formula  system  functional  remark  effective CN of Ta  mean Ta bond length [Å]  effective CN of Hf  mean Hf bond length [Å]  effective CN of Zr  mean Zr bond length [Å]
Mg/Ta co-doped tetragonal Hf0.5Zr0.5O2 (P42/nmc) with 6.25% Mg and 12.5% Ta on the cation sites  fully relaxed Hf13Zr13Ta4Mg2O64 supercell, one special quasi-random structure  r²SCAN+rVV10  the tetragonal cell is distorted, and is tetragonal only on average  6.2  2.021  6.3  2.118  6.7  2.148